Computed values

Ni6PtFe (space group Fm-3m); TPSS (remark: doubtful: it includes the strain energy of another functional's geometry); energy relative to the composition-weighted average of PtNi3 and FeNi3 in their Pm-3m forms 14.39 meV per atom